Computed values

## kesterite Cu2GeTe4Zn, Na(Cu) (site 2 of 2), 1 of 8 replaced
r²SCAN results
ΔE_sub: -0.87 eV

## HfZr2NbN4 (P4/mmm), Bi substituting for Zr, 1 in 8
HSE06 results
ΔE_sub: 8.42 eV

## ordered RuGe0.25Si0.75 (P4/mmm), As(Ge), 1 of 4 replaced
PBEsol results
ΔE_sub: 0.71 eV

## Pb3O4 (red lead) (Pbam), Ir(Pb) (site 1 of 2), 1 of 12 replaced
r2SCAN+rVV10 results
ΔE_sub: 0.60 eV